MnNiP2S6 (space group C2, No. 5), -3.6% (001) biaxial strain, out-of-plane dimension fixed by LDA -> maximum site-projected spin moment 3.757 μB
strontium chloride (SrCl2) (space group Pnnm, No. 58) by PBEsol (remark: doubtful) -> volumetric mass density 2.691 g/cm3, length of lattice vector b 6.645 Å; vs experiment: SrCl2 (Fm-3m): density = 3.09 g/cm³
MoReP2Cl2 (space group P-6m2, No. 187), under 3 GPa by LAK -> density of states within about 0.2 eV of the Fermi energy 0.656 states/eV per atom
Cd3S2Te (space group C2/m, No. 12), applied [010]–[100] shear of +2.25% by PBEsol -> mean NN distance 2.689 Å, minimum first-shell distance around S 2.631 Å, longest S–X distance (X = first-shell neighbor) 2.923 Å
SnGeSe4 (space group I-4, No. 82), +0.75% (001) biaxial strain by MS2 -> volume per atom 30.5 Å³/atom
HgSiNP (space group P3m1), +0.75% uniaxial strain along [11-20] by PBE -> volume per atom 17.8 Å³/atom
MoSe2, sheet, +2% uniaxial strain in its plane, at right angles to a shortest lattice vector, other dimensions held by PBEsol -> calculated Eg^dir 1.472 eV
strontium calcium ruthenium oxide (SrCaRu2O6) (space group Imm2, No. 44), [100] axis strained by +1.5%, remaining dimensions unchanged by r2SCAN -> mean NN distance 2.072 Å, minimum first-shell distance around Ru 1.975 Å, longest Ru–X distance (X = first-shell neighbor) 2.008 Å
iron bromide (FeBr2) (space group P-3m1, No. 164), with the lattice vectors of FeCl2 by rev-vdW-DF2 -> magnetization M 1.33 μ_B/atom
copper tin oxide (CuSn3O4), ultrathin sheet, uniaxial strain of +1.5% in the sheet plane, transverse to the shortest primitive vector by PBEsol -> mean NN distance 2.046 Å, distance between the outermost atomic planes 2.370 Å, minimum first-shell distance around Cu 1.930 Å, longest Cu–X distance (X = first-shell neighbor) 1.930 Å, in-plane lateral strain -0.175 %
Si2C3 (space group I-4m2), +2.4% uniaxial strain along [001] by r2SCAN -> lattice parameter a 2.957 Å, lattice parameter c 21.82 Å, volumetric mass density 3.209 g/cm3, mean NN distance 1.825 Å, minimum first-shell distance around Si 1.864 Å, longest Si–X distance (X = first-shell neighbor) 1.870 Å
ZrWO5 (space group Pm) by GW (G0W0@PBE) -> calculated energy band gap 1.93 eV